Computed values

* chalcopyrite MgSiAs2, (110) face, 4.2 Å film: r2SCAN meta-GGA E_vac − E_VBM 5.6 eV
* GaAlSb2 (space group #160), (11-20) face, 4.4 Å film: RPBE E_vac − E_VBM 4.9 eV
* Sn3S2Se4 (space group Cm), sheet, 1 layer: DFT (PBEsol) (remark: doubtful) E_vac − E_VBM 6.0 eV
* ZnSiN2 (space group #156), (11-20) face, 4.6 Å film: RPBE E_vac − E_VBM 5.3 eV
* GeBi2Te4 (space group R-3m), sheet, 1 layer: rev-vdW-DF2 E_vac − E_VBM 5.4 eV
* Mg3Br5Cl, nanosheet: HSE06 hybrid DFT E_vac − E_VBM 8.2 eV
* Cs2O6BrCl (space group #8), (010) face, 6.4 Å film: DFT (PBEsol) E_vac − E_VBM 6.4 eV
* MoSSe (space group #8), nanosheet, 1 layer: PBE+D3(BJ) (remark: doubtful) E_vac − E_VBM 5.4 eV
* tetragonal SrMoO4, (001) face, 6.1 Å film: DFT-LDA E_vac − E_VBM 7.1 eV
* SnSi5 (space group #44), (010) face, 5.9 Å film, hydrogen-capped: HSE06@PBE E_vac − E_VBM 4.7 eV
* SiSSe (space group #156), nanosheet, 2 layers: HSE03 (remark: doubtful) E_vac − E_VBM 5.8 eV
* AgCu3O2 (space group #166), (0001) face, 12.3 Å film: PBEsol+U+D3 E_vac − E_VBM 5.5 eV
* InAlPAs (space group #156), (11-20) face, 8.2 Å film: WC E_vac − E_VBM 5.4 eV
* Cs2SnF6 (space group #164), (11-20) face, 9.4 Å film: DFT (PBEsol) E_vac − E_VBM 8.0 eV
* wurtzite AlN (space group P63mc), (10-10) surface, 10.8 Å film: HSE06 hybrid DFT E_vac − E_VBM 6.5 eV; vs observed: AlN (P63mc): ionisation energy = 9.5 eV (air-exposed epitaxial film, unchanged after sputter and anneal, synchrotron ARUPS)
* In4GaSb5 (space group #8), (010) face, 4.6 Å film: DFT (PBE) E_vac − E_VBM 4.8 eV
* InGaSb2 (space group #156), (11-20) face, 4.5 Å film: r2SCAN meta-GGA E_vac − E_VBM 5.3 eV
* KNaI2 (space group #166), (11-20) face, 9.4 Å film: PBE+D4 E_vac − E_VBM 5.5 eV
* PtPdSe4 (space group #14), (001) face, 11.8 Å film: DFT (PBE) E_vac − E_VBM 4.6 eV
* NaMo3Se3 (space group #176), (0001) face, 9.0 Å film: DFT (PBE) E_vac − E_VBM 4.5 eV
* chalcopyrite CuGaSe2, (110) face, 8.0 Å film: r2SCAN+D3(BJ) E_vac − E_VBM 5.3 eV
* LiBiSeTe (space group #31), (100) face, 6.7 Å film: DFT-LDA E_vac − E_VBM 5.1 eV
* CsRbSnF6 (space group #156), (11-20) face, 9.3 Å film: revPBE E_vac − E_VBM 7.8 eV
* MgCdSe2 (space group #160), (11-20) face, 10.8 Å film: HSE06@PBE E_vac − E_VBM 6.5 eV
* zincblende HgSe (space group #216), (110) face, 8.7 Å film: DFT-LDA E_vac − E_VBM 5.5 eV; vs observed: HgSe (F-43m): ionisation energy = 5.8 eV (photoelectric threshold)
* LiInS2, thin (11-20)-oriented layer, about 8 Å thick (on the ordered crystal's own axes): HSE06@PBE E_vac − E_VBM 7.1 eV
* WMoTe4 (space group #12), nanosheet, 2 layers: HSE06@PBE (remark: doubtful: the step to a band edge, which was taken from another method's bands, may not hold here) E_vac − E_VBM 4.8 eV
* alpha-LiGaO2 (space group R-3m), (11-20) surface, 4.3 Å film: DFT-LDA E_vac − E_VBM 5.8 eV
* Hf3Se5S, nanosheet: revPBE E_vac − E_VBM 5.5 eV
* Cd2Br3Cl, sheet: PBE+D3 E_vac − E_VBM 7.3 eV
* GeSi2N4 (space group #11), (010) face, 7.4 Å film: HSE06@PBE E_vac − E_VBM 6.7 eV
* Ba2LaSbO6 (space group #12), (010) face, 12.1 Å film: DFT (PBEsol) E_vac − E_VBM 4.9 eV